tetragonal CoMn<sub>2</sub> (space group I4/mmm) / r2SCAN / Fermi-level DOS projected onto Mn 3d orbitals (per eV per Mn atom): 0.11 / Fermi-level DOS projected onto Co 3d orbitals (per eV per Co atom): 0.075
tetragonal Pt<sub>5</sub>Pd<sub>4</sub>Ge<sub>4</sub> (space group I4/m) / r2SCAN / Fermi-level DOS projected onto Pd 4d orbitals (per eV per Pd atom): 0.26 / Fermi-level DOS projected onto Pt 5d orbitals (per eV per Pt atom): 0.35 / Fermi-level DOS projected onto Ge 4s orbitals (per eV per Ge atom): 0.084 / Fermi-level DOS projected onto Ge 4p orbitals (per eV per Ge atom): 0.30
Ti8Ni3Pd (space group P4/mmm) / r2SCAN / Fermi-level DOS projected onto Ti 3d orbitals (per eV per Ti atom): 0.64 / Fermi-level DOS projected onto Ni 3d orbitals (per eV per Ni atom): 0.42 / Fermi-level DOS projected onto Pd 4d orbitals (per eV per Pd atom): 0.27
tetragonal Pt<sub>3</sub>IrBa<sub>2</sub>Sb<sub>4</sub> (space group P-4m2) / r2SCAN / Fermi-level DOS projected onto Ba 5d orbitals (per eV per Ba atom): 0.48 / Fermi-level DOS projected onto Ir 5d orbitals (per eV per Ir atom): 1.10 / Fermi-level DOS projected onto Pt 5d orbitals (per eV per Pt atom): 0.36 / Fermi-level DOS projected onto Sb 5s orbitals (per eV per Sb atom): 0.073 / Fermi-level DOS projected onto Sb 5p orbitals (per eV per Sb atom): 0.44
AuCr4S8 (space group F-43m) / r2SCAN / Fermi-level DOS projected onto Au 5d orbitals (per eV per Au atom): 0.56 / Fermi-level DOS projected onto Cr 3d orbitals (per eV per Cr atom): 0.44 / Fermi-level DOS projected onto S 3p orbitals (per eV per S atom): 0.40
tetragonal ZnPd<sub>9</sub>Sb<sub>2</sub> (space group P4/mmm) / r2SCAN / Fermi-level DOS projected onto Pd 4d orbitals (per eV per Pd atom): 0.30 / Fermi-level DOS projected onto Zn 3d orbitals (per eV per Zn atom): 0.004 / Fermi-level DOS projected onto Sb 5s orbitals (per eV per Sb atom): 0.014 / Fermi-level DOS projected onto Sb 5p orbitals (per eV per Sb atom): 0.11
tetragonal Pt<sub>4</sub>Co<sub>5</sub> (space group I4/mmm) / r2SCAN / Fermi-level DOS projected onto Co 3d orbitals (per eV per Co atom): 0.93 / Fermi-level DOS projected onto Pt 5d orbitals (per eV per Pt atom): 0.39
orthorhombic Ag<sub>3</sub>Ca<sub>4</sub>Li (space group Pmm2) / r2SCAN / Fermi-level DOS projected onto Ca 3d orbitals (per eV per Ca atom): 0.56 / Fermi-level DOS projected onto Ag 4d orbitals (per eV per Ag atom): 0.025